Calculated properties

| Formula | Symmetry | System | Functional | Remark | Result |
|---|---|---|---|---|---|
| α-Al2O3 | R-3c | Sb_Al | HSE06 hybrid DFT | the host's gap may be too narrow | charge-state transition level (0/2+) referenced to the VBM 4.18 eV; charge-state transition level (0/2+) under the CBM 3.93 eV; charge-state transition level (4−/2−) referenced to the VBM 7.79 eV; charge-state transition level (4−/2−) under the CBM 0.32 eV |
| an adatom of As on free-standing monolayer arsenene (buckled honeycomb) | - | - | r2SCAN+rVV10 with spin–orbit coupling | depends on the cell's size; such values missed their lab check | charge-state transition level (0/1+) referenced to the VBM -0.30 eV; charge-state transition level (0/1+) under the CBM 2.09 eV; absolute (+1/0) transition level (vacuum level = 0) -5.84 eV; charge-state transition level (1−/0) referenced to the VBM 1.32 eV; charge-state transition level (1−/0) under the CBM 0.48 eV; absolute (0/-1) transition level (vacuum level = 0) -4.23 eV |
| 4H-SiC | - | Co_i | r2SCAN with HSE06 band edges | a lower state may be missing; less sure for a partly filled d or f shell; a charge may not be stable; the host's gap may be too narrow | charge-state transition level (0/1+) referenced to the VBM 1.68 eV; charge-state transition level (0/1+) under the CBM 1.46 eV; charge-state transition level (1−/0) referenced to the VBM 1.83 eV; charge-state transition level (1−/0) under the CBM 1.31 eV |
| CdTe | - | Sn_Te | HSE06 hybrid DFT | spin-orbit coupling matters here, and is left out; a charge may not be stable | charge-state transition level (2+/4+) referenced to the VBM 0.11 eV; charge-state transition level (2+/4+) under the CBM 1.47 eV; charge-state transition level (2−/1−) referenced to the VBM 1.48 eV; charge-state transition level (2−/1−) under the CBM 0.09 eV |